orthorhombic O8Ru2TiW in Cmm2
functional: GGA-PBE
density of states within about 0.4 eV of the Fermi level: 0.382 states/eV per atom
shear modulus (Hill average): 106.5 GPa
Young's modulus (Hill average): 278.3 GPa

TaSi2 in P3112, Ni substituting for Si, 1 in 18
functional: GGA-PBEsol
density of states within about 0.4 eV of the Fermi level: 0.321 states/eV per atom

Ge, P at a substitutional site, 1 out of 32
functional: GGA-PBE
density of states within about 0.4 eV of the Fermi level: 0.125 states/eV per atom

rhombohedral CHf2N4Ti3 in R3m, substitutional B impurity at the N site (site 3 of 4), 25% B doping
functional: GGA-PBE
remark: doubtful: the average over energy may be far from the value at the Fermi level itself, and can even change the other way
density of states within about 0.4 eV of the Fermi level: 0.365 states/eV per atom